{"formula": "Mg at the Σ9 (221)[1-10] symmetric tilt grain boundary in fcc Ir", "case": "substituted for Ir, areal solute concentration 1.13 atoms/nm²", "xc": "PBEsol+SOC + Landauer transport", "remark": "the same calculation in r2SCAN missed its lab check on pure metals' clean boundaries; may not be converged", "impurity-induced excess boundary resistance (resistance × area) [fΩ m²]": 0.080, "RA product [fΩ m²]": 0.752, "mean reflection coefficient for electrons [%]": 58.5, "Landauer conductance per unit area [×10¹⁵ S/m²]": 0.7777}